First-principles data

ScRuP (space group No. 189), face: (0 0 1), rich: Ru | r2SCAN | surface energy of the lowest termination of (001) at the Ru-rich limit 1.97 J/m²